Calculated properties

Formula  System  Theory  Remark  Quadrupole coupling C_Q of ⁶⁷Zn [MHz]
InGaZnO4 with an amorphous structure  Zn atom (bonded to 4 O; 2.86 Å from the defect) at interstitial H (charge -1; as a hydroxyl; nearest metals Zn at 2.4 Å, Ga at 2.5 Å, Ga at 2.7 Å, Zn at 2.9 Å and Zn at 2.9 Å)  LAK on r2SCAN geometries  such values missed their lab check; a learned potential made the glass; it may ionize in a larger cell; metals trap two of the electrons, and in HSE06 such forms are almost never as stable as charge +1  -19.3